PBEsol predicts that neutral antisite Al on the Co sublattice (Al_Co) (site 1 of 2) in Ru2Co3NiAl6 (Pmmm, orthorhombic) (24-atom cell, from the pure elements) has a formation energy of 1.29 eV. LDA gives the neutral S vacancy (V_S) (site 5 of 5) in Zr2Sn2S7Se (Pm, monoclinic) (24-atom cell, from the pure elements) (remark: doubtful: it includes the strain energy of another functional's geometry) a formation energy of 1.23 eV. vdW-DF3-opt2 gives a neutral H interstitial in YSc3In2N6 (P-3m1) (36-atom cell, from the pure elements) (remark: doubtful: it includes the strain energy of another functional's geometry) a formation energy of 1.23 eV. vdW-DF-C09 predicts that the neutral Fe vacancy (V_Fe) in La2Fe2GeSi (P4mm, tetragonal) (24-atom cell, from the pure elements) (remark: doubtful: it includes the strain energy of another functional's geometry) has a formation energy of 1.08 eV. r2SCAN predicts that the neutral Sr vacancy (V_Sr) in SrCuF4 (I4/mcm, tetragonal) (24-atom cell, from the pure elements) has a formation energy of 12.01 eV. r2SCAN gives the neutral Al vacancy (V_Al) (site 2 of 3) in InGaAl2P4 (P-4m2, tetragonal) (32-atom cell, from the pure elements) a formation energy of 4.29 eV. HSE06+D3(BJ) gives a neutral Cu interstitial in In3GaTe2Se2 (Pm) (32-atom cell, from the pure elements) (remark: doubtful: it includes the strain energy of another functional's geometry) a formation energy of 1.42 eV. GAM predicts that a neutral C vacancy in Hf3Ti2C2N3 (R-3m) (40-atom cell, from the pure elements) (remark: doubtful: it includes the strain energy of another functional's geometry) has a formation energy of 0.12 eV. MACE-MPA-0 (machine-learned potential) gives the neutral Zn vacancy (V_Zn) in LiNbO3-type ZnPbO3 (40-atom cell, from the pure elements) a formation energy of 4.67 eV. PBEsol gives the neutral Ga vacancy (V_Ga) in Ba2GaAsO (P-1, triclinic) (30-atom cell, from the pure elements) a formation energy of 1.14 eV. PBEsol gives a neutral interstitial C atom (C_i) in Mg3Y3IrZn2 (P31m, trigonal) (27-atom cell, from the pure elements) a formation energy of 0.30 eV. PET-OMAD-S (machine-learned potential) predicts that the neutral Si vacancy (V_Si) in BaMg4Ge2Si (P4/mmm, tetragonal) (32-atom cell, from the pure elements) has a formation energy of 1.71 eV. HSE06 predicts that the neutral Zr vacancy (V_Zr) (11-fold site) in Zr6PdTe2 (P31m, trigonal) (27-atom cell, from the pure elements) (remark: doubtful: it includes the strain energy of another functional's geometry) has a formation energy of 2.05 eV. HSE06 gives the neutral K vacancy (V_K) in CsKAgSb (Ama2, orthorhombic) (32-atom cell, from the pure elements) (remark: doubtful: it includes the strain energy of another functional's geometry) a formation energy of 1.64 eV. r2SCAN+SOC predicts that a neutral Si-on-C antisite in Nb4AuSiC2 (P-6m2) (32-atom cell, from the pure elements) has a formation energy of 3.10 eV. BLYP predicts that the neutral Hf vacancy (V_Hf) (next to 3 C and 3 N) in Hf3ZrC2N2 (C2/m, monoclinic) (32-atom cell, from the pure elements) (remark: doubtful: it includes the strain energy of another functional's geometry) has a formation energy of 3.99 eV. LDA predicts that the neutral Pt vacancy (V_Pt) (site 5 of 5) in ScPt12Sn3 (P4/mmm, tetragonal) (32-atom cell, from the pure elements) (remark: doubtful: it includes the strain energy of another functional's geometry) has a formation energy of 0.92 eV. optB88-vdW gives the neutral Ru vacancy (V_Ru) in Nb3Ru (P4/mmm, tetragonal) (32-atom cell, Ru-rich) (remark: doubtful: it includes the strain energy of another functional's geometry) a formation energy of 3.09 eV. PET-OMat-S (machine-learned potential) gives a neutral Co vacancy in VCo2Pt (P4/mmm) (32-atom cell, from the pure elements) a formation energy of 1.82 eV. HSE06 predicts that a neutral Te vacancy (site 4 of 5) in Hg7ZnTe8 (Amm2) (32-atom cell, from the pure elements) (remark: doubtful: it includes the strain energy of another functional's geometry) has a formation energy of 1.66 eV. MACE-MPA-0+D3(BJ) (machine-learned potential) gives neutral antisite S on the Te sublattice (S_Te) (site 1 of 3) in In8Te3Se4S (Pm, monoclinic) (32-atom cell, from the pure elements) a formation energy of -0.60 eV. PBEsol predicts that the neutral Al vacancy (V_Al) (site 2 of 3) in Y2NiAl8 (P4/mmm, tetragonal) (33-atom cell, from the pure elements) has a formation energy of 1.63 eV. PBEsol gives the neutral N vacancy (V_N) in Mg2Sc6N (Fm-3m, cubic) (36-atom cell, from the pure elements) a formation energy of 4.65 eV. LDA gives a neutral In vacancy in ScInTe2 (R3m) (28-atom cell, from the pure elements) (remark: doubtful: it includes the strain energy of another functional's geometry) a formation energy of 0.32 eV.